{"compound": "copper", "space_group": "Fm-3m, #225", "system": "Rh-F complex formed by replacing two Cu atoms with one Rh and one F, supercell of 108 sites, pair 4.02 Å apart on sites 3.57 Å apart, no host atom adjacent to both", "method": "r²SCAN", "relaxation volume difference ΔΩ_rel (pair minus sum of isolated defects) [Å^3]": 0.2, "maximum host-atom displacement [Å]": 0.08, "net Bader charge of rhodium [e]": -0.45, "nearest Rh–Cu separation [Å]": 2.55, "offset Δr(Rh) from the lattice site [Å]": 0.00, "net Bader charge of fluorine [e]": -0.75}
{"compound": "hydroxylated monoclinic HfO2(-111) slab carrying 2.3 bridging and 2.3 terminal OH groups per square nanometer", "system": "band of the bend of CH bonded to two C and Ru (mixed with the C-C stretch of CH bonded to two C and Ru; the 4th highest in wavenumber of 6 such; 2 modes per cell) at the reacting site after the step O-H* + RuCp2 → O-Ru(C5H5)* + CpH, A_cell = 1.3 nm²", "method": "r2SCAN+rVV10", "remark": "the product may have lower forms", "contribution of the assigned motion to the band [%]": 58}
{"compound": "clean Si(001)-2×1, with its top layer of As", "system": "reaction In (adatom) + As (top layer) → In (top layer) + As (adatom) (incorporation of an adatom), 2.36 nm² cell", "method": "HSE06-D3(BJ)//r2SCAN+rVV10", "remark": "not checked against measurements", "E_incorp (negative if energetically favourable) [eV]": 0.62}
{"compound": "(101) surface of α-cristobalite SiO2 with a single-silanol density of 4.9 nm⁻²", "system": "O atom (in C10H26MoN3O; bonded to H and Mo; accepting 2 H bonds from O, donating an H bond to O) of the adsorbed product of the step O-Mo(NtBu)2(NMe2)* + H2O → O-Mo(NtBu)(NHtBu)(NMe2)(OH)* (earlier: Mo(NtBu)2(NMe2)2 binds at O-H and loses NMe2 as HNMe2), areal coverage of 0.61 per square nanometer", "method": "r2SCAN ΔSCF on r2SCAN+rVV10 geometries", "remark": "not checked against measurements; the product may have lower forms", "O 1s XPS peak shift in binding energy, referenced to O with 2 bonded H neighbours in H2O vapour [eV]": -3.47, "initial-state O 1s chemical shift referenced to O bonded to 2 H atoms in the free H2O molecule [eV]": -0.29, "final-state contribution to the O 1s core-level shift relative to O bonded to 2 H in gas-phase H2O [eV]": -3.18}
{"compound": "α-alumina", "system": "aluminum-site mercury (Hg_Al), charge +2, spin 1/2, about C1 symmetry, nucleus: Hg with 6 O at 2.00 to 2.18 Å, part of the defect, 2.18 Å from the atom with the most spin", "method": "HSE06", "local spin population from Voronoi analysis [electrons]": 0.167, "PAW-sphere s spin population of the atom [electrons]": -0.018, "atomic p spin population ρ_p (PAW sphere) [electrons]": -0.023, "d contribution to the site's PAW-sphere spin magnetisation [electrons]": 0.195}
{"compound": "clean (100) facet of the cubic polymorph of TaN (distorted structure)", "system": "N atom (bonded to 3 Si, and to Ta of the surface) of intact adsorbed trisilylamine, areal coverage of 0.65 per square nanometer", "method": "PBEsol ΔSCF on r2SCAN+rVV10 geometries", "remark": "not checked against measurements; the thin slab distorts; the surface is metastable, as it has a lower form; the slab is probably too thin, so it may be 0.4 eV off; at best metastable, as a reacted form is lower; a bond of the surface opens", "work-function-corrected N 1s binding energy shift vs. N with 3 bonded Si neighbours in SiH3(NSi2H6) vapour (Φ of the adsorbate-free surface added) [eV]": -1.94}
{"compound": "amorphous In-Ga-Zn oxide (In:Ga:Zn = 5:1:6)", "system": "Zn atom (bonded to 4 O; 3.94 Å from the defect) at an O vacancy holding one H (charge -1; as H on metal; the missing O was bonded to 4 In; nearest metals In at 1.5 Å, In at 2.1 Å, In at 2.2 Å, In at 2.5 Å and Zn at 3.7 Å)", "method": "r²SCAN", "remark": "such values missed their lab check; a learned potential made the glass; it may ionize in a larger cell; metals trap two of the electrons, and in HSE06 such forms are almost never as stable as charge +1", "zinc-67 quadrupolar coupling C_Q [MHz]": 24.5, "quadrupolar asymmetry": 0.51}
{"compound": "Al on Mo's site beside a vacancy of S in free-standing monolayer 2H-MoS2", "method": "HSE06", "remark": "not checked against measurements", "formation energy when neutral (from fcc Al, bcc Mo and α-S) [eV]": 4.89}
{"compound": "the reaction CHCHCCCHCHC* → CCHCHCC* + C2H2* on Ir(100)", "method": "harmonic transition-state theory on optB88-vdW//rev-vdW-DF2", "remark": "the same calculation in rev-vdW-DF2 missed its lab check on barriers", "log10(k_f/s⁻¹) at 200 °C": -0.9, "log10(k_f/s⁻¹) at 300 °C": 1.6, "log10(k_f/s⁻¹) at 400 °C": 3.3, "common logarithm of the rate constant of the back reaction in s⁻¹ per site, at 300 °C and unit coverages": 0.4}
{"compound": "4H-SiC(000-1), with one H on each top C atom", "system": "etch step (*Si)3CH + CH3(g) → (*Si)3C• + CH4(g) (CH3• taking H), 0.98 nm² cell", "method": "HSE06-D3(BJ)//r2SCAN+rVV10 with a CCSD(T) cluster correction", "remark": "this method missed its lab check on barriers; on the hexagonally stacked one of this polytype's two terraces; semilocal DFT tends to lower or remove radicals' barriers", "energy barrier from the adsorbed reactants to the transition state [eV]": 0.47, "ΔE‡ measured from the separated reactants [eV]": 0.35, "backward barrier from the surface-bound products [eV]": 0.72, "effective barrier (largest energy rise from an earlier to a later state along the pathway, including desorption) [eV]": 0.47}
{"compound": "L10 TiAl(101) / 7.2 Cl atoms per nm² / L10 TiAl(101) junction", "system": "aligned leads with parallel close-packed rows, layers given bottom to top", "method": "RPBE", "remark": "the same calculation in r2SCAN missed its lab check; an idealized interface; the parted faces rebuild; a lower structure may exist", "minimum work of separation [J/m^2]": 0.46}
{"compound": "Al(CH3)Cl2(ads) on RuAl(110) with Al/Ru termination", "method": "r2SCAN+rVV10//rev-vdW-DF2", "remark": "the same calculation in rev-vdW-DF2 missed its lab check on binding energies; the slab's lower magnetic state isn't used", "harmonic Gibbs free energy of adsorption at 10 Pa and 200 °C [eV]": -1.09, "harmonic Gibbs free energy of adsorption at 10 Pa and 300 °C [eV]": -0.83, "harmonic Gibbs free energy of adsorption at 10 Pa and 400 °C [eV]": -0.57}
{"compound": "clean hexagonal La2O3(0001)", "system": "C atom (bonded to O and 2 C, and to O of the surface) of intact adsorbed acetylacetone (enol), areal coverage of 0.83 per square nanometer", "method": "r2SCAN on r2SCAN+rVV10 geometries", "remark": "at best metastable, as a reacted form is lower", "ground-state q_Bader(C) [e]": 1.01}
{"compound": "Si52N56H16 model of Si-rich a-SiN:H with 13% hydrogen content", "system": "reaction Si-N + HCl → Si-Cl + H-N of one molecule with one Si-N bond, one scissile bond of 1.76 Å, chosen for a low-energy TS, Si under attack linked to 3 N and 1 Si, leaving-group N linked to 3 Si at 106° and 117° to the scissile bond", "method": "PBE0-D3(BJ) on r2SCAN+rVV10 geometries", "remark": "the glass is a bond-switching model; the attacked bond doesn't fully break", "calculated HOMO–LUMO gap of the product cell at Γ [eV]": 3.96}
{"compound": "bare (110)-oriented rutile GeO2 surface", "system": "etch step NF3(g) → F (on 1 Ge) + NF2 (on 1 O) (NF3 breaking its N-F bond), 1.07 nm² slab model", "method": "transition-state theory on rev-vdW-DF2//r2SCAN+rVV10", "remark": "not checked against measurements; sensitive to the slab's thickness", "common logarithm of the rate in s⁻¹ per empty site for crossing the barrier from the gas at 1 Torr and 25 °C": 1.0, "common logarithm of the rate in s⁻¹ per empty site for crossing the barrier from the gas at 1 Torr and 250 °C": 1.1, "common logarithm of the rate in s⁻¹ per empty site for crossing the barrier from the gas at 1 Torr and 600 °C": 1.4, "decadic logarithm of the barrier-crossing rate constant in s⁻¹ from the adsorbed state at 25 °C": 7.6, "decadic logarithm of the barrier-crossing rate constant in s⁻¹ from the adsorbed state at 250 °C": 9.4, "decadic logarithm of the barrier-crossing rate constant in s⁻¹ from the adsorbed state at 600 °C": 10.3}
{"compound": "N on O's site with added H near the interface of amorphous HfO2 on amorphous InGaZn4O7", "system": "6.7 Å into the amorphous InGaZn4O7 from interface 1", "method": "TASK", "remark": "one site in one model; shallow levels aren't counted; the passivant doesn't stay bonded at the defect; includes a wider rearrangement of the stack; a more oxidized form may be more stable; its depth differs with its charge", "thermodynamically stable charge state with E_F at the valence band maximum of amorphous InGaZn4O7 [e]": 6}